Calculated properties

An In atom (bonded to 5 O; 3.63 Å from the defect) at interstitial H (charge -1; as H on metal; nearest metals Ga at 1.6 Å, In at 2.5 Å, In at 2.8 Å, In at 3.1 Å and Ga at 3.2 Å) in amorphous InGaZnO4 was studied in r2SCAN (remark: not checked against measurements; a learned potential made the glass; usually not the lowest form at this charge; without the cell's charged background, about 0.2 eV higher per unit of positive charge; with the core hole its sign may differ), where its In 1s binding energy shift without final-state effects, relative to the In average in the defect-free film equals -0.30 eV and its change in the atom's initial-state In 1s binding energy on introducing the defect equals -0.15 eV. An In atom (with a share of the trapped electrons; neighbours O at 2.17, 2.22, 2.35 and 2.37 Å; nearest metal Ga at 2.65 Å; 4.55 Å from the defect) at interstitial H (charge -1; as a hydroxyl; nearest metals Ga at 2.3 Å, Zn at 2.3 Å, In at 2.6 Å, Ga at 2.8 Å and Ga at 3.0 Å) in amorphous oxide with a metal composition of In:Ga:Zn = 1:2:1 was studied in r2SCAN (remark: not checked against measurements; a learned potential made the glass; it may ionize in a larger cell; metals trap two of the electrons, and in HSE06 such forms are almost never as stable as charge +1; without the cell's charged background, about 0.2 eV higher per unit of positive charge; with the core hole its sign may differ), where its In 1s binding energy shift without final-state effects, relative to the In average in the defect-free film equals -0.02 eV and its change in the atom's initial-state In 1s binding energy on introducing the defect equals -0.69 eV. Within r2SCAN, an In atom (with a share of the trapped electrons; neighbours O at 2.14, 2.15 and 2.26 Å; nearest metal Zn at 2.53 Å; 2.33 Å from the defect) at an O vacancy holding one H (charge -1; as H on metal; the missing O was bonded to 1 In, 1 Ga and 2 Zn; nearest metals Zn at 2.1 Å, In at 2.3 Å, Zn at 2.3 Å, Ga at 2.5 Å and Ga at 3.4 Å) in amorphous oxide with a metal composition of In:Ga:Zn = 1:1:2 (remark: not checked against measurements; a learned potential made the glass; metals trap two of the electrons, and in HSE06 such forms are almost never as stable as charge +1; includes a lasting rearrangement of the glass; without the cell's charged background, about 0.2 eV higher per unit of positive charge; with the core hole its sign may differ) is found to have an In 1s binding energy shift without final-state effects, relative to the In average in the defect-free film of 0.32 eV and a change in the atom's initial-state In 1s binding energy on introducing the defect of -0.14 eV. An In atom (bonded to 5 O; 3.32 Å from the defect) at interstitial H (charge +1; as a hydroxyl; nearest metals In at 2.7 Å, In at 2.7 Å, In at 2.8 Å, In at 3.1 Å and In at 3.3 Å) in amorphous In2O3 was studied in r2SCAN (remark: not checked against measurements; a learned potential made the glass; includes a lasting rearrangement of the glass; without the cell's charged background, about 0.2 eV higher per unit of positive charge; with the core hole its sign may differ), where its In 1s binding energy shift without final-state effects, relative to the In average in the defect-free film equals -0.16 eV and its change in the atom's initial-state In 1s binding energy on introducing the defect equals -0.19 eV. Within r2SCAN, an In atom (bonded to 5 O; to 6 O without the defect; 2.76 Å from the defect) at an O vacancy holding one H (charge +1; as H on metal; the missing O was bonded to 4 In and 1 Zn; nearest metals Zn at 1.9 Å, In at 2.4 Å, In at 2.6 Å, In at 2.8 Å and In at 2.8 Å) in amorphous In-Zn-O with In:Zn = 5:1 (remark: not checked against measurements; a learned potential made the glass; without the cell's charged background, about 0.2 eV higher per unit of positive charge; with the core hole its sign may differ) is found to have an In 1s binding energy shift without final-state effects, relative to the In average in the defect-free film of 0.46 eV and a change in the atom's initial-state In 1s binding energy on introducing the defect of 0.19 eV. Within r2SCAN, an In atom (bonded to 5 O and 1 H; to 6 O without the defect; 2.27 Å from the defect) at an O vacancy holding two H (charge 0; as two H on metals; the missing O was bonded to 4 In; nearest metals In at 2.1 Å, In at 2.1 Å, In at 2.3 Å, In at 2.5 Å and In at 3.5 Å) in amorphous In-Zn-O with In:Zn = 1:1 (remark: not checked against measurements; a learned potential made the glass; includes a lasting rearrangement of the glass; with the core hole its sign may differ) is found to have an In 1s binding energy shift without final-state effects, relative to the In average in the defect-free film of -0.45 eV and a change in the atom's initial-state In 1s binding energy on introducing the defect of 0.39 eV. An In atom (bonded to 6 O; 2.78 Å from the defect) at an O vacancy holding two H (charge +2; as one H on metal and a hydroxyl; the missing O was bonded to 2 In and 2 Ga; nearest metals Ga at 2.0 Å, In at 2.2 Å, Ga at 2.2 Å, In at 2.7 Å and Ga at 3.4 Å) in amorphous In-Ga oxide (In:Ga = 3:1) was studied in r2SCAN (remark: not checked against measurements; a learned potential made the glass; without the cell's charged background, about 0.2 eV higher per unit of positive charge; with the core hole its sign may differ), where its In 1s binding energy shift without final-state effects, relative to the In average in the defect-free film equals 0.10 eV and its change in the atom's initial-state In 1s binding energy on introducing the defect equals 0.40 eV. Within r2SCAN, an In atom (bonded to 5 O; to 6 O without the defect; 2.63 Å from the defect) at interstitial H (charge -1; as H on metal; nearest metals Zn at 1.6 Å, In at 2.3 Å, In at 2.6 Å, Ga at 3.4 Å and In at 3.6 Å) in amorphous In-Ga-Zn oxide (In:Ga:Zn = 2:2:1) (remark: not checked against measurements; a learned potential made the glass; usually not the lowest form at this charge; without the cell's charged background, about 0.2 eV higher per unit of positive charge; with the core hole its sign may differ) is found to have an In 1s binding energy shift without final-state effects, relative to the In average in the defect-free film of 0.50 eV and a change in the atom's initial-state In 1s binding energy on introducing the defect of 0.06 eV. An In atom (bonded to 5 O; 2.94 Å from the defect) at interstitial H (charge -1; as a hydroxyl; nearest metals Zn at 2.4 Å, Zn at 2.4 Å, In at 2.6 Å, In at 2.7 Å and In at 2.9 Å) in amorphous oxide with a metal composition of In:Ga:Zn = 3:1:2 was studied in r2SCAN (remark: not checked against measurements; a learned potential made the glass; the structure isn't a minimum in HSE06; it may ionize in a larger cell; metals trap two of the electrons, and in HSE06 such forms are almost never as stable as charge +1; includes a lasting rearrangement of the glass; without the cell's charged background, about 0.2 eV higher per unit of positive charge; with the core hole its sign may differ), where its In 1s binding energy shift without final-state effects, relative to the In average in the defect-free film equals -0.30 eV and its change in the atom's initial-state In 1s binding energy on introducing the defect equals -0.09 eV. Within r2SCAN, an In atom (bonded to 5 O; to 6 O without the defect; 2.22 Å from the defect) at an O vacancy (charge +2; the missing O was bonded to 3 In; nearest metals In at 1.9 Å, In at 2.2 Å, In at 2.6 Å, In at 3.5 Å and In at 3.7 Å) in amorphous oxide with a metal composition of In:Ga:Zn = 10:1:1 (remark: not checked against measurements; a learned potential made the glass; the structure isn't a minimum in HSE06; includes a lasting rearrangement of the glass; without the cell's charged background, about 0.2 eV higher per unit of positive charge; with the core hole its sign may differ) is found to have an In 1s binding energy shift without final-state effects, relative to the In average in the defect-free film of 0.08 eV and a change in the atom's initial-state In 1s binding energy on introducing the defect of 0.44 eV. An In atom (bonded to 6 O; 3.89 Å from the defect) at an O vacancy holding one H (charge -1; as H on metal; the missing O was bonded to 3 In and 1 Ga; nearest metals Ga at 1.4 Å, In at 2.0 Å, In at 2.5 Å, In at 3.6 Å and Ga at 3.9 Å) in amorphous In-Ga-Zn oxide (In:Ga:Zn = 3:1:1) was studied in r2SCAN (remark: not checked against measurements; a learned potential made the glass; metals trap two of the electrons, and in HSE06 such forms are almost never as stable as charge +1; without the cell's charged background, about 0.2 eV higher per unit of positive charge; with the core hole its sign may differ), where its In 1s binding energy shift without final-state effects, relative to the In average in the defect-free film equals -0.04 eV and its change in the atom's initial-state In 1s binding energy on introducing the defect equals -0.29 eV. Within r2SCAN, an In atom (bonded to 5 O; 3.11 Å from the defect) at interstitial H (charge -1; as a hydroxyl; nearest metals Ga at 2.4 Å, In at 2.8 Å, In at 2.9 Å, In at 3.1 Å and Ga at 3.1 Å) in amorphous oxide with a metal composition of In:Ga:Zn = 3:2:1 (remark: not checked against measurements; a learned potential made the glass; metals trap two of the electrons, and in HSE06 such forms are almost never as stable as charge +1; includes a lasting rearrangement of the glass; without the cell's charged background, about 0.2 eV higher per unit of positive charge; with the core hole its sign may differ) is found to have an In 1s binding energy shift without final-state effects, relative to the In average in the defect-free film of -0.20 eV and a change in the atom's initial-state In 1s binding energy on introducing the defect of -0.28 eV. Within r2SCAN, an In atom (bonded to 6 O; 2.50 Å from the defect) at interstitial H (charge -1; as a hydroxyl; nearest metals Zn at 2.5 Å, In at 2.5 Å, In at 2.5 Å, In at 2.7 Å and Zn at 2.9 Å) in amorphous oxide with a metal composition of In:Ga:Zn = 4:2:3 (remark: not checked against measurements; a learned potential made the glass; it may ionize in a larger cell; metals trap two of the electrons, and in HSE06 such forms are almost never as stable as charge +1; without the cell's charged background, about 0.2 eV higher per unit of positive charge; with the core hole its sign may differ) is found to have an In 1s binding energy shift without final-state effects, relative to the In average in the defect-free film of 0.44 eV and a change in the atom's initial-state In 1s binding energy on introducing the defect of 0.01 eV. An In atom (bonded to 5 O; to 6 O without the defect; 2.15 Å from the defect) at an O vacancy (charge 0; the missing O was bonded to 3 In and 1 Zn; nearest metals Zn at 1.9 Å, In at 2.0 Å, In at 2.1 Å, In at 2.3 Å and In at 3.7 Å) in amorphous oxide with a metal composition of In:Ga:Zn = 4:1:1 was studied in r2SCAN (remark: not checked against measurements; a learned potential made the glass; it may ionize in a larger cell; with the core hole its sign may differ), where its In 1s binding energy shift without final-state effects, relative to the In average in the defect-free film equals -0.25 eV and its change in the atom's initial-state In 1s binding energy on introducing the defect equals 0.55 eV. Within r2SCAN, an In atom (bonded to 5 O; to 6 O without the defect; 3.61 Å from the defect) at an O vacancy (charge +2; the missing O was bonded to 2 In and 2 Zn; nearest metals Zn at 1.8 Å, In at 2.3 Å, Zn at 2.9 Å, In at 2.9 Å and Zn at 3.2 Å) in amorphous oxide with a metal composition of In:Ga:Zn = 2:1:2 (remark: not checked against measurements; a learned potential made the glass; without the cell's charged background, about 0.2 eV higher per unit of positive charge; with the core hole its sign may differ) is found to have an In 1s binding energy shift without final-state effects, relative to the In average in the defect-free film of 0.29 eV and a change in the atom's initial-state In 1s binding energy on introducing the defect of 0.24 eV.